Within r2SCAN, an O atom (bonded to 2 In and 1 Zn; 3.22 Å from the defect) at an O vacancy (charge 0; the missing O was bonded to 1 In, 1 Ga and 1 Zn; nearest metals In at 1.4 Å, Zn at 1.9 Å, Zn at 2.7 Å, Ga at 3.1 Å and In at 3.4 Å) in amorphous oxide with a metal composition of In:Ga:Zn = 4:2:3 (remark: such values missed their lab check; a learned potential made the glass) is found to have a quadrupole coupling C_Q of ¹⁷O of -3.00 MHz and a field-gradient asymmetry η of 0.58.